{"formula": "rhombohedral Au3AgZn4", "sg": "No. 166", "xc": "PBEsol", "remark": "without LO-TO splitting", "ω_max(Γ) [1/cm]": 164}
{"formula": "tetragonal BeCdGe2As4", "sg": "No. 82", "xc": "r2SCAN+SOC", "volume [Å^3/atom]": 22.4}
{"formula": "monoclinic InGa2AlN2As2", "sg": "No. 6", "xc": "PET-OMat-S (machine-learned potential)", "volume [Å^3/atom]": 17.9}
{"formula": "PbTi2O5", "sg": "Pmmn", "xc": "r2SCAN", "longest center-to-vertex distance in the Ti coordination polyhedron [Å]": 2.021}